First-principles data

CoNi₄Cu₅ (C2/m) was studied in GGA-PBEsol, where its near-Fermi-level density of states (DOS, window half-width ≈ 0.2 eV) equals 1.022 states/eV per atom, its spin polarization near the Fermi level equals -61.55 %, its Voigt–Reuss–Hill shear modulus equals 76.89 GPa, its Young's modulus E in the Hill approximation equals 204.1 GPa, its highest spin moment of any atom equals 1.692 μ_B and its Poisson's ratio ν_H in the Hill approximation equals 0.328. a WRuNi₂(100) slab (I4̄m2) (t_film = 7.4 Å) was studied in GGA-PBEsol, where its near-Fermi-level density of states (DOS, window half-width ≈ 0.2 eV) equals 1.132 states/eV per atom. a ZrTiAg(110) slab (P4/nmm) (t_film = 9.8 Å) was studied in GGA-PBEsol, where its near-Fermi-level density of states (DOS, window half-width ≈ 0.2 eV) equals 1.312 states/eV per atom. Within GGA-PBEsol, a thin film exposing the (100) face of SrAg₂GaSi (about 9 Å thick, orientation given in the ordered crystal's axes, with zinc in place of the outermost silver) is found to have a near-Fermi-level density of states (DOS, window half-width ≈ 0.2 eV) of 0.428 states/eV per atom. Within OFR2, TiMoCu (P4/nmm) is found to have a near-Fermi-level density of states (DOS, window half-width ≈ 0.2 eV) of 0.512 states/eV per atom. Within v2-sregTM, a thin film exposing the (100) face of YPd₂Si₂ (around 8 Å in thickness) (remark: doubtful) is found to have a near-Fermi-level density of states (DOS, window half-width ≈ 0.2 eV) of 0.578 states/eV per atom. a thorium monoantimonide(110) slab (Pm3̄m) (t_film = 13.5 Å) was studied in r2SCAN meta-GGA, where its near-Fermi-level density of states (DOS, window half-width ≈ 0.2 eV) equals 0.945 states/eV per atom. Within r2SCAN+D3(BJ), a Zr₄InSiC₂(112̄0) slab (P6̄m2) (t_film = 8.3 Å) is found to have a near-Fermi-level density of states (DOS, window half-width ≈ 0.2 eV) of 0.609 states/eV per atom.